antimony tribromide (SbBr3) (space group C2/m, no. 12), sheet, 1 layer
functional: PBE+D3(BJ)
CBM depth below vacuum: 4.19 eV

lead mercury telluride (PbHgTe2) (space group R3m, no. 160), sheet, 3 layers
functional: r²SCAN+D3(BJ)
remark: doubtful
CBM depth below vacuum: 4.75 eV

yttrium scandium nitride (YScN2), (100) film, about 8 Å thick ({110} on the underlying cubic axes)
functional: r²SCAN+rVV10
CBM depth below vacuum: 2.70 eV

keatite (silica), (001)-oriented surface, 9.1 Å film
functional: PW91
CBM depth below vacuum: 4.22 eV
observed: SiO2 (phase not stated): electron affinity = 0.9 eV

β-cesium chloride (001), 14.2 Å film
functional: HSE06
CBM depth below vacuum: 0.96 eV

Zr2N2ClBr (space group R3m), sheet, 1 layer
functional: HSE06
remark: doubtful
CBM depth below vacuum: 4.22 eV

KCaCO3F (space group P-6m2), (11-20) surface, 10.3 Å film
functional: LDA
CBM depth below vacuum: 1.71 eV

AsGaIn2Sb2 (010) (space group Cm, no. 8), 9.0 Å film
functional: r²SCAN+D4
CBM depth below vacuum: 3.85 eV

LiMgAs (space group F-43m), (110) surface, 4.4 Å film
functional: r2SCAN
CBM depth below vacuum: 2.63 eV

alumina (Al2O3) (space group R3m, no. 160), (11-20)-oriented surface, 9.0 Å film
functional: LDA
CBM depth below vacuum: 3.62 eV
observed: Al2O3 (phase not stated): electron affinity = 1.92 eV

zinc-blende GeSi (110) (space group F-43m, no. 216), 9.8 Å film, hydrogen-capped
functional: LAK
CBM depth below vacuum: 3.10 eV

Cd2P3I (space group C2/c), (001) surface, 3.7 Å film
functional: PBEsol
CBM depth below vacuum: 3.68 eV

magnesium metagermanate ilmenite (0001), 9.3 Å film
functional: LDA
CBM depth below vacuum: 2.69 eV

SSeZn2 (010) (space group Pmc21, no. 26), 6.8 Å film
functional: LDA
CBM depth below vacuum: 3.93 eV

SeTeZr (space group R3m, no. 160), sheet, 2 layers
functional: PBE+D3(BJ)
remark: doubtful
CBM depth below vacuum: 5.21 eV

KLi2PS4 (100) (space group I-42m, no. 121), 13.0 Å film
functional: PBE
CBM depth below vacuum: 3.35 eV

As2Ga5P3 (11-20) (space group R3m, no. 160), 5.9 Å film
functional: r2SCAN
CBM depth below vacuum: 4.87 eV

BrIK2 (110) (space group P4/mmm, no. 123), 5.9 Å film
functional: PBE
CBM depth below vacuum: 1.91 eV

WSTe, sheet
functional: PBE
remark: doubtful
CBM depth below vacuum: 4.44 eV

hafnium germanate (HfGeO4) (space group I-4m2, no. 119), (100)-oriented surface, 7.7 Å film
functional: WC
CBM depth below vacuum: 3.94 eV

HfTiO4 (space group P21), (001) surface, 5.1 Å film
functional: PBEsol
CBM depth below vacuum: 1.92 eV

monoclinic aluminum niobate (001), 18.5 Å film
functional: PBEsol
CBM depth below vacuum: 3.65 eV

columbite titanium dioxide (010), 5.5 Å film
functional: PBE
CBM depth below vacuum: 4.59 eV
observed: TiO2 (rutile, P42/mnm): electron affinity = 3.9 eV (approximate)

ZrSnS4 (space group P2/m), sheet, 2 layers
functional: rev-vdW-DF2
CBM depth below vacuum: 6.81 eV

AlNaSSe (11-20) (space group R3m, no. 160), 9.0 Å film
functional: PBE0@PBE
CBM depth below vacuum: 2.19 eV

Li2PdH4 (space group I4/mmm), (101) surface, 7.4 Å film
functional: LDA
CBM depth below vacuum: 3.93 eV

SSeW (space group R3m, no. 160), sheet, 2 layers
functional: LDA
remark: doubtful
CBM depth below vacuum: 4.76 eV

Al5As4P (100) (space group Imm2, no. 44), 4.0 Å film
functional: r2SCAN
CBM depth below vacuum: 3.64 eV

S2Se4Sn3, sheet
functional: PBE
CBM depth below vacuum: 5.13 eV

tin platinum selenide (SnPtSe4) (space group C2/m, no. 12), sheet, 1 layer
functional: rSCAN
CBM depth below vacuum: 4.80 eV

BrClCs2 (10-10) (space group R-3m, no. 166), 7.4 Å film
functional: PBEsol
CBM depth below vacuum: 1.37 eV

cubic double perovskite barium yttrium tantalate (110), 11.9 Å film
functional: revPBE
CBM depth below vacuum: 2.61 eV